Calculated properties

| Formula | Space group | Functional | Remark | ΔE_mix vs. C2/m Mn2V2O7 and C2/m Cd2V2O7 [meV/atom] |
|---|---|---|---|---|
| monoclinic manganese cadmium vanadium oxide (MnCdV2O7) | C2, monoclinic | LDA | doubtful: it includes the strain energy of another functional's geometry | 8.340 |